Calculated properties

CsRb2I3 [P-3m1]
functional: TM
effective mass of electrons: 0.35 m_e

Y<sub>2</sub>Pd<sub>2</sub>O<sub>5</sub> [No. 84]
functional: GGA-PBEsol
effective mass of electrons: 1.38 m_e